First-principles data

When slip on (100) with slip vector [001] in AlCo (Pm$\bar{3}$m) is calculated with DFT-r2SCAN, the magnitude of the slip displacement vector is 2.823 Å.
We ran DFT-r2SCAN on 1/3[$\bar{1}$2$\bar{1}$0](10$\bar{1}$0) slip in Ru (P6$_3$/mmc) and found that its magnitude of the slip displacement vector is 2.704 Å.
When 1/6[11$\bar{2}$](111) slip in Ir (Fm$\bar{3}$m) (second-layer slip adjacent to an intrinsic SF, as for deformation twinning) is calculated with DFT-r2SCAN, the magnitude of the slip displacement vector is 1.570 Å.
We ran DFT-r2SCAN on 1/3[2$\bar{1}$$\bar{1}$0](01$\bar{1}$1) slip in MoC (P$\bar{6}$m2) and found that its magnitude of the slip displacement vector is 2.912 Å.
We ran DFT-r2SCAN on slip by 1/2[110] on (001) in TiC (Fm-3m) and found that its magnitude of the slip displacement vector is 3.060 Å.
When slip by 1/2[110] on (001) in ZnSe (F-43m) (between atomic planes 1.42 Å apart) is calculated with DFT-r2SCAN, the magnitude of the slip displacement vector is 4.007 Å.
When 1/3[2$\bar{1}$$\bar{1}$0](01$\bar{1}$1) slip in HfB$_2$ (P6/mmm) (glide plane in the 1.43 Å interlayer gap) is calculated with DFT-r2SCAN, the magnitude of the slip displacement vector is 3.136 Å.
We ran DFT-r2SCAN on 1/3[$\bar{1}$$\bar{1}$23](11$\bar{2}$2) slip in ZnO (P6$_3$mc) (glide plane in the 1.04 Å interlayer gap) and found that its magnitude of the slip displacement vector is 6.134 Å.
We ran DFT-r2SCAN on 1/3[1$\bar{1}$00](0001) slip in Re (P6$_3$/mmc) (2% biaxial compressive strain in the plane) and found that its magnitude of the slip displacement vector is 1.561 Å.
We ran DFT-r2SCAN on 1/6[11$\bar{2}$](111) slip in CdS (F$\bar{4}$3m) (glide-set plane neighbouring an intrinsic fault, as for twin growth) and found that its magnitude of the slip displacement vector is 2.400 Å.
We ran DFT-r2SCAN on slip on (001) with slip vector [100] in Ni$_2$Si (Pnma) (slip between adjacent atomic layers 0.64 Å apart, cell setting with b < a < c) and found that its magnitude of the slip displacement vector is 4.930 Å.
We ran DFT-r2SCAN on 1/2[11$\bar{1}$](112) slip in Mo (Im$\bar{3}$m) and found that its magnitude of the slip displacement vector is 2.729 Å.
We ran DFT-r2SCAN on 1/3[$\bar{1}$2$\bar{1}$0](10$\bar{1}$0) slip in ZnS (P6$_3$mc) (glide plane in the 2.20 Å interlayer gap) and found that its magnitude of the slip displacement vector is 3.807 Å.
When 1/3[$\bar{1}$2$\bar{1}$0](10$\bar{1}$0) slip in InN (P6$_3$mc) (interplanar spacing 2.05 Å at the slip plane, free-electron concentration 2×10²⁰ cm⁻³) is calculated with DFT-r2SCAN, the magnitude of the slip displacement vector is 3.548 Å.
When slip by [100] on (010) in PtSi (Pnma) (between atomic planes 1.80 Å apart, axes b < a < c) is calculated with DFT-r2SCAN, the magnitude of the slip displacement vector is 5.617 Å.
We ran DFT-r2SCAN on 1/2[1$\bar{1}$0](111) slip in AlTi (P4/mmm) (compressed by 3% perpendicular to the plane, with the work term for that constant stress included) and found that its magnitude of the slip displacement vector is 2.812 Å.